RhCo (R3̄m, #166), +0.8% uniaxial strain along [0001] | DFT (PBEsol) | DOS near EF (about ±0.2 eV): 1.514 states/eV per atom | mean magnitude of the group velocity on the Fermi surface: 3.564 10⁵ m/s | spin polarisation of the electronic states near the Fermi level: -18.23 % | highest spin magnetic moment among all atomic sites: 1.744 Bohr magnetons | strain-induced change in total energy: 0.826 meV atom⁻¹ | uniaxial stress (+ tensile, − compressive): 3.100 GPa
HfMoCN (P3m1), -3.6% biaxial strain in the (0001) plane | WC | DOS near EF (about ±0.2 eV): 0.785 states/eV per atom | mean magnitude of the group velocity on the Fermi surface: 2.972 10⁵ m/s
RbBi (P4/mmm, #123) | DFT (PBEsol) | DOS near EF (about ±0.2 eV): 0.398 states/eV per atom | mean magnitude of the group velocity on the Fermi surface: 9.556 10⁵ m/s | direction-averaged ωp: 5.858 eV | Drude plasma frequency for light polarized in the basal plane: 7.059 eV | ħω_p,c: 1.807 eV | ⟨ρλ⟩ (orientational average): 17.16 10⁻¹⁶ Ω m²
HfZrC₂ (R3̄m, #166) | PW91 | DOS near EF (about ±0.2 eV): 0.147 states/eV per atom
cubic perovskite CaMoO₃, at 3 GPa | r2SCAN meta-GGA | DOS near EF (about ±0.2 eV): 0.344 states/eV per atom
Cu₅Ni (P6̄m2, #187) | DFT (PBEsol) | DOS near EF (about ±0.2 eV): 0.471 states/eV per atom | highest spin magnetic moment among all atomic sites: 0.094 Bohr magnetons
θ-tantalum nitride (P6̄m2, #187) | DFT (PBE) | DOS near EF (about ±0.2 eV): 0.032 states/eV per atom
VZrC₂ (P4/mmm, #123) | DFT (PBEsol) | DOS near EF (about ±0.2 eV): 0.467 states/eV per atom | mean magnitude of the group velocity on the Fermi surface: 4.067 10⁵ m/s
TaVSe₅ (I4mm, #107) | DFT (PBEsol) | DOS near EF (about ±0.2 eV): 0.660 states/eV per atom | spin polarisation of the electronic states near the Fermi level: 4.46 %
BaHfFe2Si2 (P4mm), -0.8% biaxial strain in the (100) plane | r2SCAN+rVV10 | DOS near EF (about ±0.2 eV): 0.666 states/eV per atom
NiAs-type SnCu (P6₃/mmc, #194), +1.5% uniaxial strain along [0001] | DFT (PBEsol) | DOS near EF (about ±0.2 eV): 0.319 states/eV per atom | mean magnitude of the group velocity on the Fermi surface: 11.31 10⁵ m/s | uniaxial stress (+ tensile, − compressive): 1.902 GPa
NbTaAl6 (C2/m) | DFT (PBE) | DOS near EF (about ±0.2 eV): 0.141 states/eV per atom
Nb₂Ti₃N₅ (I4/mmm, #139), +2% uniaxial strain along [100] | DFT (PBEsol) | DOS near EF (about ±0.2 eV): 0.443 states/eV per atom | strain-induced change in total energy: 5.040 meV atom⁻¹ | uniaxial stress (+ tensile, − compressive): 8.144 GPa
Sc₂CoRuO₆ (C2/m, #12) | DFT (PBE) | DOS near EF (about ±0.2 eV): 0.391 states/eV per atom | spin polarisation of the electronic states near the Fermi level: -94.60 % | highest spin magnetic moment among all atomic sites: 1.300 Bohr magnetons
SnSi₃C₂Ge₂ (Cm, #8) | DFT (PBEsol) | DOS near EF (about ±0.2 eV): 0.106 states/eV per atom
ReAg (Cmmm) | TPSS | DOS near EF (about ±0.2 eV): 0.773 states/eV per atom | mean magnitude of the group velocity on the Fermi surface: 5.675 10⁵ m/s